First-principles data

rev-vdW-DF2 gives Ru(PhEt)(chd) adsorbed on Ru(10-15) precovered with 5.9 O per nm² (1.69 nm² cell, PhEt: ethylbenzene, chd: 1,3-cyclohexadiene) (remark: a bond is so stretched that an adsorbate may be little more than its pieces; the layer rearranges into a higher form than its reference, and a lower one may exist; the search may have missed a lower arrangement of the layer) a shortest bond from adsorbate Ru to surface Ru of 2.54 Å, a shortest bond from adsorbate C to surface Ru of 2.16 Å, a longest C-C bond length within the adsorbate of 1.54 Å, a Ru-H bond length within the adsorbate of 1.96 Å and a Ru-C bond length within the adsorbate of 2.16 Å.